Computed values

formula, symmetry, system, theory, result, experimental value
IrNiBa2O6, "Fm-3m, no. 225", -, r2SCAN+U, density 7.90 g cm⁻³; decomposition energy ΔEd (compound minus competing phases) -27 meV per atom, -
AlInMnCrTi4, "P4/mmm, no. 123", -, r²SCAN, density 5.88 g cm⁻³; decomposition energy ΔEd (compound minus competing phases) 71 meV per atom; E_coh per atom 4.13 eV/atom; Fermi-level density of states 0.46 per eV per atom, -
Ta2O7N, "P4mm, no. 99", -, r2SCAN+rVV10, density 6.53 g cm⁻³; decomposition energy ΔEd (compound minus competing phases) 278 meV per atom; E_coh per atom 6.13 eV/atom; Fermi-level density of states 0.29 per eV per atom, -
ScMg2N2H, "R3m, no. 160", -, r²SCAN, density 2.93 g cm⁻³; decomposition energy ΔEd (compound minus competing phases) 57 meV per atom; E_coh per atom 4.39 eV/atom, -
TiSi2N4, "P6_3mc, no. 186", -, r²SCAN, density 3.59 g cm⁻³; decomposition energy ΔEd (compound minus competing phases) 102 meV per atom; E_coh per atom 6.06 eV/atom, -
SnGaNO4, "Pmn2_1, no. 31", -, r2SCAN+rVV10, density 5.09 g cm⁻³; decomposition energy ΔEd (compound minus competing phases) 49 meV per atom; E_coh per atom 4.83 eV/atom, -
K2Na3B3, P-1, -, r²SCAN, density 1.14 g cm⁻³; decomposition energy ΔEd (compound minus competing phases) 98 meV per atom; E_coh per atom 2.90 eV/atom; Fermi-level density of states 0.40 per eV per atom, -
BiYO, "P4/mmm, no. 123", treated as non-magnetic, r2SCAN+rVV10, density 8.00 g cm⁻³; E_coh per atom 5.69 eV/atom; Fermi-level density of states 0.202 per eV per atom, -
WTaS5, "Pc, no. 7", treated as non-magnetic, r2SCAN+rVV10, density 6.47 g cm⁻³; E_coh per atom 5.45 eV/atom, -
OsLaP, "P4/nmm, no. 129", -, r2SCAN+rVV10, density 9.24 g cm⁻³; decomposition energy ΔEd (compound minus competing phases) 317 meV per atom; E_coh per atom 6.35 eV/atom; Fermi-level density of states 0.12 per eV per atom, -
AlNb3O6, P-1, -, r²SCAN, density 5.24 g cm⁻³; decomposition energy ΔEd (compound minus competing phases) 92 meV per atom; E_coh per atom 6.67 eV/atom; Fermi-level density of states 0.09 per eV per atom, -
Sn2Zn5Pt3, "P-6m2, no. 187", -, r²SCAN, density 11.16 g cm⁻³; decomposition energy ΔEd (compound minus competing phases) 18 meV per atom; E_coh per atom 3.56 eV/atom; Fermi-level density of states 0.24 per eV per atom, -
OsHfScNi3Ba6O18, "R3m, no. 160", -, r²SCAN, density 7.12 g cm⁻³; decomposition energy ΔEd (compound minus competing phases) 23 meV per atom; E_coh per atom 5.69 eV/atom, -
InZn2PTe2, "Imm2, no. 44", -, r2SCAN+rVV10, density 5.42 g cm⁻³; decomposition energy ΔEd (compound minus competing phases) 6 meV per atom; E_coh per atom 2.90 eV/atom, -
CrBi2SbS6, "P2_1/m, no. 11", -, r2SCAN+rVV10, density 5.55 g cm⁻³; decomposition energy ΔEd (compound minus competing phases) 38 meV per atom; E_coh per atom 3.55 eV/atom, -
GeSeS3, C2, -, r2SCAN+rVV10, density 3.08 g cm⁻³; decomposition energy ΔEd (compound minus competing phases) 110 meV per atom; E_coh per atom 3.33 eV/atom, -
ThBiO3, "C2/m, no. 12", -, r²SCAN, density 9.60 g cm⁻³; E_coh per atom 6.09 eV/atom; Fermi-level density of states 0.184 per eV per atom, -
Sn2InCuSiN4, "P2_1/c, no. 14", -, r2SCAN+rVV10, density 6.26 g cm⁻³; decomposition energy ΔEd (compound minus competing phases) 102 meV per atom; E_coh per atom 4.48 eV/atom, -
Fe2SrO4, "P2_1, no. 4", -, r2SCAN+U, density 4.20 g cm⁻³; decomposition energy ΔEd (compound minus competing phases) 8 meV per atom, -
MoAs, P-6m2, -, r2SCAN+rVV10, density 8.86 g cm⁻³; E_coh per atom 4.83 eV/atom; Fermi-level density of states 0.409 per eV per atom, -
dimanganese silicate, "Fddd, no. 70", -, r²SCAN, density 4.30 g cm⁻³; decomposition energy ΔEd (compound minus competing phases) 10 meV per atom; E_coh per atom 5.62 eV/atom, "Mn2SiO4 (tephroite (olivine type), Pnma): density 4.1545 g/cm³ (298 K, X-ray density, X-ray diffraction)"
BiIn2Au, "P-3m1, no. 164", -, r2SCAN+rVV10, density 10.09 g cm⁻³; decomposition energy ΔEd (compound minus competing phases) 43 meV per atom; E_coh per atom 3.09 eV/atom; Fermi-level density of states 0.38 per eV per atom, -
BNO4, P21, -, r2SCAN+rVV10, density 1.97 g cm⁻³; decomposition energy ΔEd (compound minus competing phases) 40 meV per atom; E_coh per atom 4.91 eV/atom, -
Mn2MoC, "Cmcm, no. 63", -, r²SCAN, density 8.16 g cm⁻³; decomposition energy ΔEd (compound minus competing phases) 141 meV per atom; E_coh per atom 4.88 eV/atom; Fermi-level density of states 0.61 per eV per atom, -